Calculated properties

Formula, Space group, Functional, Result
LiMnO3, Cc, a test of r2SCAN's magnetic order (no splitting calculated), HSE06 mean altermagnetic band splitting 0.000 eV
Tl2PtBr4, "P4/mmm, No. 123", HSE06, calculated min. direct gap 2.71 eV